Q: What does LDA give for zinc blende ZnO with Na on 25% of the cation sites and Sc on 25% of the cation sites (stress-free, one quasi-random Zn24Na12Sc12O48 cell) (remark: not checked against measurements)?
A: The energy relative to the rock salt phase is 214.6 meV per formula unit.